Compound, Space group, Case, Functional, Remark, Effective mass of electrons [m₀], expt.
BaSrHfSnO₆, F4̄3m, -, revPBE, -, 0.36, -
27R-SiC, -, [11̄00] axis strained uniaxially by -2.4%, GFN1-xTB (tight binding), -, 0.57, unstrained SiC (phase not stated): electron mass 0.6 m_e (mean value)
Na₂Li₂SSe, R3m, -, DFT (PBEsol), -, 0.29, -
Pb₂SiSe₄, P2₁/c, (001) in-plane biaxial strain of +0.75%, r2SCAN meta-GGA, -, 0.43, -
Ba₂HfPbO₆, P4/mmm, [001] axis strained uniaxially by -1.2%, DFT (PBE), -, 0.18, -
CsRbSnBr2Cl4, I-4m2, +3% shear strain between [100] and [001], DFT (PBE), doubtful: the differences between the cells may be largely numerical noise or rounding, 0.55, -
SnSiS₄, I4̄, -, DFT-LDA, -, 0.34, -
MgHf2O5, Cmcm, at 2.5 GPa, DFT-LDA, -, 1.53, -
SnGe2O6, C222, -, mBJ, -, 0.51, -
W3MoSe8, Imm2, -1.5% uniaxial strain along [001], GFN1-xTB (tight binding), doubtful, 1.01, -
Zr₂S₃Se, P3m1, -, LDA (VWN), -, 0.62, -
beta-Ge₃N₄, P6₃/m, -, WC, -, 0.23, -